compound & space group & case & theory & remark & result \\
\hline
Ni$_{9}$PdFe$_{2}$ & No. 123 & - & PBEsol+DMFT & - & largest paramagnetic-state d-shell local moment at long times 2.512 μ_B; max. instantaneous d moment 2.740 μ_B \\
MoAg & Pmma & - & GGA-PBEsol & without LO-TO splitting & highest optical phonon frequency at Γ 207 1/cm \\
In$_{4}$Bi$_{4}$Se$_{8}$TeS$_{3}$ & No. 6 & - & rev-vdW-DF2 & - & average distance from the In site to the atoms in its nearest-neighbour shell 2.792 Å \\
HfSnO4 & P-4m2 & at 6 GPa & HSE06 hybrid DFT & - & calculated smallest direct gap 3.666 eV \\
In$_{3}$Au$_{3}$Ni$_{3}$Pd & No. 156 & under biaxial strain of -2.4% in the (0001) plane & SOGGA11 & - & volume 18 Å³ per atom \\
ScAlTe3 & Cmc21 & - & TASK & - & harmonic mean of the directional hole effective masses 0.375 m₀ \\
Pt2Ni3Sn4 & P3m1 & - & r2SCAN meta-GGA & - & ΔH$_{f}$ -0.4 eV/atom \\
VSe & No. 194 & - & DFT-LDA & not the ground state & density of states within about 0.2 eV of the Fermi energy 1.200 states/eV per atom; mean Fermi velocity ⟨v$_{F}$⟩ 2.086 10⁵ m/s; spin polarisation in the vicinity of the Fermi level 63.48 %; maximum site-projected spin moment 2.039 μ_B \\
BaPbTi2O6 & Cm & - & HSEsol & - & calculated band gap 3.5 eV \\
Al$_{8}$Pt$_{4}$IrNi & No. 10 & - & GGA-PBEsol & without LO-TO splitting & highest optical phonon frequency at Γ 404 1/cm \\
CsHI$_{2}$ & No. 140 & -1.5% strain along the [100] axis, no transverse cell relaxation & SevenNet-0 (machine-learned potential) & - & energy relative to the unstrained structure 0.777 meV/atom; uniaxial stress (tension positive) -0.356 GPa \\
trigonal K$_{2}$GeF$_{6}$ & - & biaxially strained by +2.4% in the (0001) plane, cell otherwise fixed & vdW-DF-cx & - & calculated smallest direct gap 5.538 eV \\
TaLuN$_{2}$O & No. 99 & P = 10 GPa & HLE17 & - & conduction-band effective mass 0.26 m₀ \\
CdB2O4 & Cccm & - & SCAN & doubtful: it includes the strain energy of another functional's geometry & ΔH$_{f}$ -2.2 eV/atom \\
FeLuSrBaO$_{6}$ & No. 216 & - & PBEsol+U & - & total magnetic moment per atom 0.3 Bohr magnetons per atom \\
Ga$_{2}$Pd$_{5}$Sr & No. 71 & under biaxial strain of -2.4% in the (100) plane & HSE06 hybrid DFT & - & calculated band gap 0.0 eV \\